Calculated properties

PET-OMat-S (machine-learned potential) run on Pt5Cu6Zn (Immm) finished: isotropic shear modulus μ (Hill approximation) = 55.27 GPa, isotropic Young's modulus in the Voigt–Reuss–Hill (VRH) scheme = 150.1 GPa, Poisson's ratio (Voigt–Reuss–Hill average) = 0.357, longitudinal wave speed c_L in a polycrystal = 4.160 km/s, polycrystalline shear wave velocity = 1.959 km/s, elastic Debye temperature θ_D = 274.6 K
DFT-HSE06 run on LaN2Sn3Y5 (Imm2, no. 44) (remark: doubtful: it includes the strain energy of another functional's geometry) finished: ΔE_f = -1.17 eV per atom
DFT-PBEsol run on BaPdSe2 (Cmcm, no. 63) finished: ΔE_f = -1.18 eV per atom
DFT-HSE06 run on Cs2F5NbORb(100) surface (I4mm, no. 107), slab thickness = 6.6 Å finished: WF = 1.87 eV
HISS run on CTeY3(110) surface (Cmcm, no. 63), slab thickness = 14.6 Å finished: density of electronic states g(E) within roughly 0.2 eV on either side of the Fermi level = 0.506 states/eV per atom
r²SCAN+SOC run on ZrTiN2 (I41/amd), neutral Zr-on-Ti antisite, 32-atom cell, from the pure elements finished: ΔE_f = -0.05 eV
HSE06+D3(BJ) run on H4CdCN2OCl2 (P-1, no. 2), point defect Te(Cl) (2-fold site), 1 of 8 replaced finished: calculated largest spacing between adjacent energy levels near the Fermi level = 2.483 eV, calculated gap between the highest occupied and lowest unoccupied levels = 1.502 eV, net spin magnetization integrated over the cell = 1 μB, maximum site-projected spin moment = 0.413 μB
r²SCAN+SOC run on Mo12PtSi3 (Pmmm, no. 47), neutral point defect V(Mo) (site 4 of 5), simulation box of 32 atoms finished: density of electronic states g(E) within roughly 0.4 eV on either side of the Fermi level = 0.603 states/eV per atom
PBEsol+DMFT run on Cr2TiW2N5 (P3m1), neutral W vacancy (site 1 of 2), 40-atom cell finished: maximum dynamically screened moment of a d shell in the paramagnetic state = 2.845 μB, largest unscreened (instantaneous) d-shell local moment = 3.159 μB
DFT-HSE06 run on Al2As3In (P3m1, no. 156), neutral point defect V(As) (site 3 of 6), simulation box of 36 atoms (remark: doubtful) finished: net spin magnetization integrated over the cell = 1 μB
DFT-HSE06 run on Cu2LaP2(100) surface (I4/mmm, no. 139), slab thickness = 5.8 Å (remark: doubtful: it includes the strain energy of another functional's geometry) finished: surface formation energy = 1.42 J/m^2
WC run on Ni2PtRu(110) surface (P4/mmm, no. 123), slab thickness = 7.4 Å finished: WF = 4.92 eV